DFT results

crystal, symmetry, functional, result
LiBiO3, R3c, r2SCAN, volume 11.6 Å³/atom
InPb2Sn2, I4/mmm, isotropic Eliashberg theory in PBEsol, superconducting temperature by isotropic Eliashberg theory 6.2 K